Compound; System; Functional; Remark; Result
pristine ruthenium (0001) substrate; "C atom (bonded to N and 3 C; C-N 1.50 Å, C-C 1.52 to 1.53 Å) of intact adsorbed Mo(NtBu)2(NMe2)2, adsorbed at a surface density of 0.63 × 10¹⁴ per cm²"; RPBE ΔSCF on r2SCAN+rVV10 geometries; "its lab check passed, but had no case like this; partly dissociated, with a bond stretched by over 18%"; C 1s binding energy (referenced to the Fermi level, calibrated to one measured line) 285.62 eV
a-SiO2 with 2.1 OSiMe3/nm² and 2.1 OH/nm²; "C atom (in C3H6O2; bonded to 2 H and 2 C) of reacted EtCOOH (turned into C4H9O2 (with CH3 from the slab, on Si)), adsorbed at a surface density of 0.69 × 10¹⁴ per cm²"; r2SCAN ΔSCF on r2SCAN+rVV10 geometries; "its lab check passed, but had no case like this; one small patch, and a learned potential made the glass; the surface is metastable, as it has a lower form; other products may be lower"; C 1s binding energy (referenced to the vacuum level of the adsorbate-free surface, calibrated to one measured line) 289.58 eV